Calculated properties

The reaction C4H12NSi* + H2O → C4H13NOSi + H* at a full inhibitor layer of bis(dimethylamino)dimethylsilane (bound by SiMe2(NMe2)2 → SiC4H12N* + C2H6N*; 1.1 per nm²) on bare TiN(100) surface (cell footprint 1.78 nm²) was studied in RPBE//r2SCAN+rVV10 (remark: r2SCAN+rVV10 missed its lab check on layers' densities and losses), where its reaction energy from the separated reactants to the separated products equals -0.82 eV.
Within rev-vdW-DF2, the reaction Ir(cyclo[CH2CHCHCHCHCH])(EtCp)* → Ir(EtCp)* + cyclo[CH2CHCHCHCHCH]* on Ir(111) (remark: this method missed its lab check) is found to have a reaction barrier measured from the adsorbed reactant of 0.58 eV.
stepped Rh(211) with one Rh atom at a depth of 4.5 Å replaced by Br was studied in RPBE on rescaled rev-vdW-DF2 geometries (remark: the same calculation in rev-vdW-DF2 missed its lab check on pure metals), where its E_f(Br_Rh) vs. HBr(g) − 0.5 H2(g) and solid Rh equals 3.74 eV.
Within RPBE on r2SCAN geometries, Be on Cu's site at the extrinsic stacking fault on (111) in Cu [Fm-3m] (remark: not checked against measurements) is found to have an E_seg at the site nearest the fault plane, negative for binding of -0.005 eV and an E_seg at the most stable site near the fault, negative for binding of -0.027 eV.
the reaction Si(OH)3-OSiH3 + HF + HCl (aq, Si-O cleavage, SiO2 cluster model) (3 more waters included explicitly, 1 mol dm⁻³ etchant with its components already associated, proceeds associatively) was studied in ωB97M-V/C-PCM//B3LYP-D4 (remark: this method missed its lab check), where its Gibbs free energy of association of the separated reactants into the reactant complex at 25 °C equals 12.1 kJ mol⁻¹, its Gibbs free energy of the first transition state (Si-F bond formation and H transfer) relative to the separated reactants at 25 °C equals 63.8 kJ mol⁻¹, its ΔG of the first intermediate (adduct) vs. separated reactants at 25 °C equals 37.5 kJ mol⁻¹, its relative free energy of the second transition structure (H transfer) at 25 °C, with the sum of the isolated reactants set to zero equals 44.7 kJ mol⁻¹, its G(INT2, adduct) − G(separated reactants) at 25 °C equals 28.5 kJ mol⁻¹ and its Gibbs free energy of the product complex relative to the separated reactants at 25 °C equals 5.2 kJ mol⁻¹.
Within DFT (PBEsol), perovskite SrTiO3 with 1 La for Sr and 1 Al for Ti in 4 formula units (lowest arrangement found, (111) film clamped to the lattice of SrRuO3, space group P1) (remark: not checked against measurements; for one orientation of the dopants) is found to have a lowest zone-center optical phonon frequency of the 20-atom cell without LO-TO splitting of 56 1/cm and a highest optic-mode wavenumber at the Brillouin-zone centre (cell of 20 atoms, LO–TO splitting omitted) of 796 1/cm.
Within DFT (PBEsol), Co at the coincidence boundary between Ru (0001) and 3C-SiC (111) terminated by Si (one solute per 0.76 nm² of interface, lattice-matched at 4:3 surface cells with a 30° twist, mismatch strain of 1.4% and 1.4% taken up by SiC) (remark: not checked against measurements; an idealized interface, with no sites tried inside the SiC) is found to have a minimum segregation energy over all sites, relative to a substitutional site in bulk Ru (negative if bound) of -0.31 eV.
thiophene adsorbed on Si(100)-(2×1), with one OH and one H on each dimer, and every OH on the same side of the row (coverage 0.85 per nm², intact) was studied in r2SCAN+rVV10, where its adsorption-induced deformation energy of the surface equals 0.06 eV, its adsorbate preparation energy equals 0.00 eV, its E_int between the deformed adsorbate and surface equals -0.51 eV and its nonlocal correlation contribution to the adsorption energy (dispersion) equals -0.22 eV.